Computed values

Compound; Case; Theory; Remark; Result
a Si vacancy with added 3 H near the interface of SiO2 on 4H-SiC(11-20); 2.3 Å into the 4H-SiC from interface 1; HSE06; one site in one model; "total spin magnetization in charge state 0 1 μ_B; maximum Hirshfeld spin moment on a single atom (C), charge state 0 0.56 μ_B"
a Ga vacancy with added H near the interface of SiO2 on the polar faces of GaN; 3.3 Å into the GaN from interface 1, the Ga face, (0001), of GaN against SiO2; HSE06; "one site in one model; a broken-symmetry spin state"; "total spin magnetization in charge state +1 1 μ_B; shortest bond length of the H atom, to N, charge state +1 1.018 Å; IAO partial charge on H (charge state +1) 0.29 e; maximum Hirshfeld spin moment on a single atom (N), charge state +1 0.79 μ_B"
As substituting for Ga near the interface of Al2O3 with the cation-terminated In0.5Ga0.5As(001) surface; depth 6.5 Å into In0.5Ga0.5As from interface 1 (top cation-terminated In0.5Ga0.5As(001)/Al2O3 interface), bonded to 4 As; HSE06; one site in one model; "total spin magnetization in charge state +1 1 μ_B; nearest-neighbour distance of the As atom (As–As), q = +1 2.499 Å; IAO partial charge on As (charge state +1) 0.25 e; maximum Hirshfeld spin moment on a single atom (As), charge state +1 0.21 μ_B"
interstitial O near the interface of amorphous SiO2 on amorphous InGaZnO4; 4.7 Å into the amorphous InGaZnO4 from interface 1, bonded to 1 In + 1 O + 1 Zn at charge +2, bonded to 1 Ga + 1 In + 1 Zn at charge -2; HSE06; "one site in one model; its depth differs with its charge"; "total spin magnetization in charge state +1 1 μ_B; nearest-neighbour distance of the O atom (O–O), q = +1 1.299 Å; IAO partial charge on O (charge state +1) -0.22 e; maximum Hirshfeld spin moment on a single atom (O), charge state +1 0.47 μ_B"
interstitial hydrogen near the interface between Si2N2O and Si(001); distance to interface 2 = 4.5 Å, in a-Si2N2O, CN(N) = 1 at q = +1, CN(N) = 1 at q = -1; HSE06; "one site in one model; its depth differs with its charge"; "total spin magnetization in charge state +1 0.00 μ_B; shortest bond length of the H atom, to N, charge state +1 1.011 Å; IAO partial charge on H (charge state +1) 0.32 e"
interfacial N dangling bond backed by three Ga, with F added, in Si3N4 on the polar faces of GaN; Si3N4/GaN interface 2, nitrogen-polar (000-1) orientation of the GaN, 1.0 Å into the GaN; HSE06; one site in one model; "total spin magnetization in charge state 0 0.00 μ_B; shortest bond length of the F atom, to N, charge state 0 1.447 Å; IAO partial charge on F (charge state 0) -0.21 e"
regular Si-Si bond with added H and OH near the interface of SiO2 on Si0.75Ge0.25(001) strained to Si; 1.6 Å from interface 1 on the Si0.75Ge0.25 side; HSE06; "one site in one model; its depth differs with its charge"; total spin magnetization in charge state 0 0.00 μ_B
Ge on Hf's site near the interface of monoclinic HfO2(001) on amorphous SiO2; 0.5 Å from interface 2 on the m-HfO2 side, 7-fold O-coordinated site; HSE06; one site in one model; "total spin magnetization in charge state 0 0.00 μ_B; shortest bond length of the Ge atom, to O, charge state 0 1.716 Å; IAO partial charge on Ge (charge state 0) 1.64 e"
an Al dangling bond (backed by three N) with Si in place of the Al near the interface of Si3N4 on the polar faces of Al0.25Ga0.75N; 0.7 Å into the Al0.25Ga0.75N from interface 1, the metal face, (0001), of Al0.25Ga0.75N against Si3N4; HSE06; one site in one model; "total spin magnetization in charge state 0 0.00 μ_B; shortest bond length of the Si atom, to N, charge state 0 1.899 Å; IAO partial charge on Si (charge state 0) 0.66 e"
interstitial oxygen near the interface between SiO2 and Si(110); depth 1.7 Å in Si (interface 1), bonded to 2 Si in charge state 0 and to 2 Si in charge state -2; HSE06; "one site in one model; its rebonding leaves an atom further out short of a bond; its depth differs with its charge"; "total spin magnetization in charge state -2 0.00 μ_B; shortest bond length of the O atom, to Si, charge state -2 1.701 Å; IAO partial charge on O (charge state -2) -0.94 e"
defect complex V_O + 2 H near the heterointerface of an amorphous La2O3 film on amorphous SiO2; a-La2O3 side of interface 1, d = 0.5 Å; HSE06; "one site in one model; the passivant doesn't stay bonded at the defect"; "total spin magnetization in charge state +3 1 μ_B; maximum Hirshfeld spin moment on a single atom (Si), charge state +3 0.51 μ_B"
V_Si near the interface of SiO2 on strain-relaxed Si0.25Ge0.75(001); 0.2 Å from interface 1 in a-SiO2, coordinated by 2 O and 2 Si; HSE06; "one site in one model; the defect moves or rebonds away from this site"; "total spin magnetization in charge state -2 0.00 μ_B; minimum cross-vacancy O-Si distance, q = -2 1.61 Å"
near-interface Cu_Ga in an a-Al2O3/a-InGa3Zn2O8 stack; 0.4 Å from interface 1 in a-InGa3Zn2O8, coordinated by 4 O; HSE06; "one site in one model; its depth differs with its charge"; "total spin magnetization in charge state +2 2 μ_B; shortest bond length of the Cu atom, to O, charge state +2 1.917 Å; IAO partial charge on Cu (charge state +2) 1.29 e; maximum Hirshfeld spin moment on a single atom (Cu), charge state +2 0.72 μ_B"
O vacancy near the interface of SiO2 on relaxed Si0.5Ge0.5(001); 3.1 Å from interface 1 in a-SiO2, coordinated by 2 Si; HSE06; one site in one model; "total spin magnetization in charge state 0 0.00 μ_B; d_min(Si–Si) across the vacancy, q = 0 2.46 Å"
Ge-Ge + F complex at a regular bond near the GeO2/Ge(001) interface; in the germanium, 1.1 Å away from interface 1; HSE06; one site in one model; "total spin magnetization in charge state +1 0.00 μ_B; shortest bond length of the F atom, to Ge, charge state +1 1.918 Å; IAO partial charge on F (charge state +1) -0.49 e"